First-principles data

1. the reaction MoO2I2* → MoO2I* + I* on Mo(321) precovered with 16.2 B per nm², 1.11 nm² cell: harmonic transition-state theory on rev-vdW-DF2 (remark: this method missed its lab check on clean surfaces' barriers; the search may have missed a lower arrangement of the layer; no saddle was found on the path; may be too fast, as any rise to the separated fragments isn't counted) log10 of the reaction probability per collision from the gas (300 °C) 0.0